GaCr2C MAX phase in P6_3/mmc, #194, point defect Ge_C, 1 of 8 replaced / HSE06 / net spin magnetisation per cell: 33.9 Bohr magnetons / maximum spin magnetic moment on a single atom: 2.624 Bohr magnetons
Ag2PdPt5 in Fmmm, #69 / r²SCAN / mean atomic volume: 15.7 Å^3/atom
Au8Al in I4/mmm, (101) surface, 7.2 Å film / HSE06 (remark: doubtful: it includes the strain energy of another functional's geometry) / surface energy γ: 0.99 J m-2
ZrRb2Cl4Br2 in I4/m, #87, (101)-oriented surface, 17.9 Å thick film / GGA-PBEsol / ionization potential (IP): 6.65 eV
WTa3C3 in R3m, #160, point defect Va_Ta⁰ (site 2 of 3), 28-atom cell, chemical potentials of the pure elements / LDA (remark: doubtful: it includes the strain energy of another functional's geometry) / formation energy: 4.72 eV
Mg2SiO4 in P-3m1, #164, point defect Sn_Si, 12.5% Sn substitution / HISS / computed widest band gap in the vicinity of the Fermi level: 6.807 eV / computed energy gap between occupied and unoccupied states: 6.807 eV; vs experiment: undoped Mg2SiO4 (forsterite, Pnma): band gap = 8.8 eV
SbVS4 in C2/m, sheet, 2 layers / HSE06+D3(BJ) / magnetic moment: 0.33 μ_B/atom
RhZrMg2 in F-43m, #216 / rMGGAC / average DOS within approximately ±0.4 eV of the Fermi level: 0.820 states/eV per atom
In2CdSe4 in Fmm2, #42, point defect Pb_In (site 2 of 2), 1 of 8 replaced / LDA / computed energy gap between occupied and unoccupied states: 0.000 eV
Cs2NH5 in Cm, #8, (010)-oriented surface, 10.9 Å thick film / sX-LDA / ionization potential (IP): 3.59 eV
Zr5Ge3O in P-31m, #162 / HSE06 / average DOS within approximately ±0.4 eV of the Fermi level: 0.337 states/eV per atom
Ta3WRu2 in P4/mmm, (101) surface, 9.0 Å film / GGA-PBEsol / average DOS within approximately ±0.2 eV of the Fermi level: 0.860 states/eV per atom
Cd2BeSeTe2 in Imm2, #44, (010)-oriented surface, 8.5 Å thick film / PET-OMat-S (machine-learned potential) / surface energy γ: 0.23 J m-2
K2TeBr4 in I4/mmm, #139 / r²SCAN / Hill shear modulus: 6.28 GPa / polycrystalline Young's modulus (Hill): 16.01 GPa / c11: 30.18 GPa / c12: 7.02 GPa / c13: 4.15 GPa / c33: 18.90 GPa
ZrFe2SrO6 in Pmn2_1, #31 / WC (remark: not the ground state) / average DOS within approximately ±0.4 eV of the Fermi level: 0.573 states/eV per atom / electron spin polarization in an energy window around E_F: -57.13 % / maximum spin magnetic moment on a single atom: 2.842 Bohr magnetons
Li8O2BrCl3 in Amm2, #38 / LAK (remark: doubtful) / harmonic average of the effective mass of holes over crystal directions: 2.172 m_e